DFT results

Compound  Symmetry  Case  Theory  Remark  Result
gaseous CrO  -  name: chromium monoxide  r²SCAN-D4//ωB97X-D3(BJ)  not checked against measurements  vertical ionization potential 8.43 eV; vertical first electron affinity 0.87 eV
gas-phase negative ion formation via e⁻ + RuOF → RuO⁻ + F  -  -  CCSD(T)//ωB97X-D3(BJ)  not checked against measurements; some of this molecule's thresholds have a large triples correction; a ground state's spin is unsure  reaction threshold energy from thermochemistry at 0 K 3.39 eV
second transition state in the aqueous cleavage of the Si-Si bond of SiH-Si under the dimer of a nine-atom cage cut from Si(100) and capped with H (a cluster model of silicon) by OH⁻  -  3 further explicit waters, etchant at 1 mol/L, associative path; at this point: Si-Si breaks  ωB97M-V/SMD//B3LYP-D4  -  Si-Si Wiberg bond order (bond to the leaving group) 0.26; IAO net charge q(Si) of the central atom 0.62 e; charge of the departing Si atom in the intrinsic atomic orbital basis -0.22 e
free-standing HfO$_{2}$ slab (parent phase: cubic Fm-3m, orientation: (111), cation layers: 8)  -  uncovered surfaces, symmetry kept fixed  r²SCAN on r²SCAN+rVV10 geometries  not checked against measurements; keeps its phase only while its symmetry is held  surface energy (mean of both faces) 1.08 J m-2; ΔE$_{tot}$ w.r.t. the bulk P21/c phase 419.1 meV per cation; abs. face-to-face vacuum-level offset 0.00 eV
gas-phase reaction InMe2(NHEt) → InMe2(NH2) + C2H4  -  -  transition-state theory on CCSD(T)//PBE0-D3(BJ)  not checked against measurements  log10 of the high-pressure-limit rate constant in s⁻¹ at 200 °C -16.3; log10 of the high-pressure-limit rate constant in s⁻¹ at 300 °C -11.2; log10 of the high-pressure-limit rate constant in s⁻¹ at 400 °C -7.5
gas-phase dissociation Ir(thd)(CO)⁺ → Ir(thd)⁺ + CO  -  thd: 2,2,6,6-tetramethyl-3,5-heptanedionato  ωB97M-V//ωB97X-D3(BJ)  not checked against measurements; far from the other functionals  dissociation energy at 0 K 2.30 eV
H$_{3}$PO$_{4}$-assisted hydrolysis of the Si–N bond in the SiCN cluster model Si(CH$_{3}$)(NH$_{2}$)$_{2}$-NHSiH$_{3}$ in aqueous solution  -  3 added explicit waters, c(etchant) = 1 mol/L, along the associative path  PBE0-D3(BJ)/SMD//B3LYP-D4  this method missed its lab check  G$_{rel}$ of the reactant complex (RC) at 25 °C, with the infinitely separated reactants set to zero -27.6 kJ mol⁻¹; Gibbs free energy change at 25 °C from the separated reactants to transition state 1 (Si-O bond-forming step) 15.5 kJ mol⁻¹; Gibbs free energy at 25 °C of adduct intermediate Int1 referenced to the infinitely separated reactants -13.4 kJ mol⁻¹; relative Gibbs energy of TS2 (2 H transfers, 25 °C, separated reactants = 0) -10.2 kJ mol⁻¹; Gibbs free energy change from the separated reactants to the second intermediate, an adduct, at 25 °C -58.0 kJ mol⁻¹; Gibbs energy ΔG of transition state 3 (hydrogen transfer step) with respect to infinitely separated reactants at 25 °C -25.7 kJ mol⁻¹
α-aluminum oxide  R$\bar{3}$c  C$_{\mathrm{O}}$–Vac$_{\mathrm{O}}$ complex, charge state +2  r2SCAN  such values missed their lab check  defect-induced change in the 1s binding energy of one oxygen atom 2.1 Å from the center of the defect (initial-state model, relative to the perfect crystal) 2.54 eV; defect-induced change in the 1s binding energy of one oxygen atom 2.3 Å from the center of the defect (initial-state model, relative to the perfect crystal) 1.12 eV; defect-induced change in the 1s binding energy of one oxygen atom 2.6 Å from the center of the defect (initial-state model, relative to the perfect crystal) 0.54 eV; defect-induced change in the 1s binding energy of one oxygen atom 3.0 Å from the center of the defect (initial-state model, relative to the perfect crystal) 1.12 eV; defect-induced change in the 1s binding energy of one oxygen atom 3.2 Å from the center of the defect (initial-state model, relative to the perfect crystal) 0.79 eV; initial-state O 1s BE shift vs. pristine bulk (one atom at 3.5 Å from the defect center, lower-valued of 2 distinct environments there) 1.05 eV
H_i defect in amorphous In-Zn oxide, cation ratio In:Zn = 1:2  -  E$_{F}$ at CBM, ½H$_{2}$ as reference state, 156-atom structure no. 5  r2SCAN  a learned potential made the glass; the activation energy is too high, to judge by measurements  E$_{f}$ + E$_{m}$ (lowest formation energy, long-range migration barrier), q = +1 -0.11 eV
a Si dangling bond (backed by two Si and one O) near the interface of SiO2 on Si(001) (model 3)  -  0.7 Å into the Si from interface 2, total charge 0, reaction: Si• + H2O → Si-OH + H  HSE06  one path at one site in one model; the released atom ends up bonded, not free; an end point may not be fully relaxed; more than one step, with one saddle converged; not checked against measurements  ΔE$_{TS}$ vs. DB⁰ + H$_{2}$O(g) 1.14 eV
reaction Al(iPr-amd)Cl* → Al(iPr-amd)* + Cl* on Al/Ni-terminated NiAl(110)  -  iPr-amd: N,N'-diisopropylacetamidinate  r²SCAN+rVV10//rev-vdW-DF2  the same calculation in rev-vdW-DF2 missed its lab check  intrinsic activation energy of the surface step, from the adsorbed reactant 0.40 eV
reaction step from RhCl(PF3)2* and AlH2* to Rh(PF3)2* and AlH2Cl* on the Rh(111) facet  -  -  rev-vdW-DF2  -  transition-state Rh–Cl bond length for the bond being broken 2.67 Å; length of the forming Cl-Al bond in the transition state 2.75 Å; imaginary frequency of the transition state (magnitude, rigid slab) 68 cm^-1; net Bader charge of the adsorbate at the transition state 0.58 e; ZPE correction to the forward barrier -0.01 eV